Calculations on GeO₃Zr [R3̄] with phonons at Γ and the response to a field (r2SCAN+rVV10) yield a static dielectric constant εs (AMSET input) of 20.1 and an effective polar phonon energy of 75 meV. With r2SCAN+U, we obtain for MnFe2O4 [Imma] a ρ of 4.99 g/cc and an energy relative to competing phases of 30 meV/atom. Experimentally, MnFe2O4 (spinel, Fd-3m) has a density of 5 g/cm³ (293 K). Calculations on a (112̄1) slab of BLaO₅Sn [P3₁] with r²SCAN (remark: may be polar) yield an E_surf of 1.1 J/m2. With r²SCAN, we obtain for a (221) slab of CuNb₂Si₂ [P4/mbm] a work function Φ of 4.5 eV. Calculations on AgAuO₂ [P2₁/c] with DD-r2SCANH with spin-orbit coupling yield a calculated band gap of 1.7 eV. With r²SCAN, we obtain for TiV₃ [P4/nmm] a magnetization M of 0.0 μB/atom. Calculations on InNb₅ [Cmmm] with r²SCAN yield a B0 of 163 GPa. Calculations on Zn2GeS4 [I-4] with HSEsol yield a calculated minimum direct energy gap of 3.11 eV, a calculated energy gap including spin-orbit interaction of 3.08 eV, a ρ of 3.90 g/cc and an energy relative to competing phases of 19 meV/atom. Calculations on CdS₃Zn₂ [Cc] with r2SCANh yield a heat of formation of -1.0 eV/atom. With r2SCAN+rVV10, we obtain for Ca6InO8 [Fm-3m] a ρ of 3.74 g/cc, an energy relative to competing phases of 89 meV/atom, a cohesion energy of 5.44 eV/atom and a density of states at the Fermi level of 0.29 per eV per atom. Calculations on As₃CuGe₂ [Cc] with r²SCAN yield a minimum Grüneisen parameter of zone-center modes above 50 cm⁻¹ of -1.12, a −∂ln ω/∂ln V of the highest-frequency phonon at Γ of 1.32, a pressure coefficient dν/dP of the highest optical mode at Γ of 5.06 cm⁻¹ per GPa, a maximum phonon frequency ω_max at the Gamma point (no NAC) of 277 cm⁻¹, a pressure coefficient of the highest-frequency Raman mode of 5.06 cm⁻¹ per GPa and a hydrostatic bulk modulus of 72 GPa. Calculations on MnPd₄ [I4/m] with r²SCAN yield a calculated band gap of 0.0 eV.